Simulation summary

compound; symmetry; functional; result; measured
TbMg; Pm-3m, #221; PBE; "theoretical density 5.55 g cm⁻³; formation energy with respect to competing phases -26 meV per atom; electronic density of states at the Fermi level N(EF) 1.34 per eV per atom"; -
silver orthothioantimonite; P6₃, #173; r2SCAN+rVV10; "theoretical density 5.46 g cm⁻³; formation energy with respect to competing phases 135 meV per atom; E_coh 3.15 eV per atom"; Ag3SbS3 (pyrargyrite, R3c): density 5.8 g/cm³ (specific gravity)